DFT results

We ran HSE06 on OsTeSe [P213, #198] (nonmagnetic calculation) and found that its computed least direct gap is 0.95 eV and its density is 11.19 g/cm³.

When Rb4Hf4Ge3O16 [R3m, #160] is calculated with r2SCANh, the computed least direct gap is 4.35 eV, the density is 4.60 g/cm³ and the energy above competing phases is 56 meV/atom.